Simulation summary

| compound | case | method | remark | result |
|---|---|---|---|---|
| interstitial H in a-InGaZnO4 at a reduced density of 5.53 g/cm³ | number of atoms: 168, sample index: 8 | HSE06 | a learned potential made the glass; not checked against measurements; the RPA puts such levels lower in energy | transition level below conduction band (+1/-1, between each charge's most stable site, counting only the hydride at -1) -0.72 eV; transition level below conduction band (+1/-1, between each charge's most stable site) -0.34 eV |
| α-quartz SiO2 | defect pair of a B dopant on a Si site and a missing O atom, total magnetization (μB): 1 for q = 0, 0 for q = -1 | DD-r2SCAN | the pair isn't bound at some charges; such values missed their lab check | relaxation energy (charge 0, from the geometry of charge -1) 3.33 eV; relaxation energy (charge -1, from the geometry of charge 0) 1.82 eV |
| elementary step CH2CO* + O* → CHCO* + OH* on Ru(10-15) | - | harmonic transition-state theory on r2SCAN+rVV10//rev-vdW-DF2 | the same calculation in rev-vdW-DF2 missed its lab check on barriers; a lower path, on which other bonds change too, may exist | log10 of the forward rate constant in s⁻¹ (200 °C, per site at unit coverages) -4.9; log10 of the forward rate constant in s⁻¹ (300 °C, per site at unit coverages) -1.7; log10 of the forward rate constant in s⁻¹ (400 °C, per site at unit coverages) 0.5; log10 of the backward rate constant in s⁻¹ (300 °C, per site at unit coverages) -2.5 |
| baddeleyite-type HfO2 | O self-interstitial, charge +1, spin 1/2, about C1 symmetry, nucleus: O with 1 O at 1.38 Å and 3 Hf at 2.17 to 2.34 Å, 1.38 Å from the atom with the most spin | HSE06 | - | principal ¹⁷O hyperfine value (smallest in size) 8.32 MHz; principal ¹⁷O hyperfine value (middle in size) 14.2 MHz; principal ¹⁷O hyperfine value (largest in size) -77.7 MHz; core-polarization part of the isotropic ¹⁷O hyperfine coupling 21.5 MHz |